With transition-state theory on rev-vdW-DF2//r2SCAN+rVV10, we obtain for the reaction BuSH → C4H9S* + H* (by C-H scission; BuSH = butanethiol) on TiC (100), bare (in-plane cell area 1.21 nm², pressure of the gas 10 Pa) (remark: this method missed its lab check on sticking probabilities; the product can fall back, so it assumes a further step that takes 1 s; with estimated vibrations) a log10 of the net turnover frequency in s⁻¹ at 150 °C, neglecting competing reactions of -16.5, a log10 of the net turnover frequency in s⁻¹ at 250 °C, neglecting competing reactions of -16.0, a log10 of the net turnover frequency in s⁻¹ at 350 °C, neglecting competing reactions of -15.6 and a log10 of the net turnover frequency in s⁻¹ at 450 °C, neglecting competing reactions of -15.4.
Calculations on an O atom (bonded to 1 In, 1 Ga and 1 Zn; 3.29 Å from the defect) at interstitial H (charge -1; as a hydroxyl; nearest metals Zn at 2.4 Å, Zn at 2.5 Å, Zn at 2.6 Å, In at 2.8 Å and Zn at 3.1 Å) in amorphous InGaZnO_x (In/Ga/Zn molar ratio 1/1/2) with r2SCAN (remark: not checked against measurements; a learned potential made the glass; it may ionize in a larger cell; metals trap two of the electrons, and in HSE06 such forms are almost never as stable as charge +1; without the cell's charged background, about 0.2 eV higher per unit of positive charge; with the core hole its sign may differ) yield an O 1s binding energy shift in the initial-state approximation, relative to the O mean in the pristine film of -0.53 eV and an initial-state ΔBE(O 1s) vs. the same atom without the defect of -0.05 eV.
Calculations on gaseous VCl3(SMe)⁺ (singlet, cation of: trichloro(methanethiolato)vanadium) with PBE0-D3(BJ)//ωB97X-D3(BJ) yield a singlet–triplet electronic energy gap (E_T − E_S) of 0.60 eV.
Calculations on atomic H adsorbed on fluorinated rutile SnO2(110), with 4.7 terminal F and 4.7 bridging F per nm² (coverage of 0.78 nm⁻²) with r2SCAN+rVV10 (remark: a self-trapped state could be lower; the gap nearly closes, so it's sensitive to the cell and method) yield an adsorption energy contribution from nonlocal vdW correlation of -0.02 eV, a ΔZPE_ads of 0.23 eV and a highest harmonic wavenumber of the adsorbate of 1382 cm^-1.